Calculations on CoMoF6 (R-3) with r2SCAN+U shifted to the HSE06 gap yield a calculated absorption onset relative to the band gap of 0.77 eV, a direct absorption onset at α = 10 μm⁻¹ of 5.49 eV, a coefficient of direct absorption for 589 nm light of 0.031 per μm and a photovoltaic efficiency limit of a 0.5 μm film from direct optical transitions of 7.8 %.

With r²SCAN, we obtain for Y2Cu3Al (P6_3/mmc) a real dielectric function ε_1(633 nm) of -5.6 and an ε″(633 nm) of 20.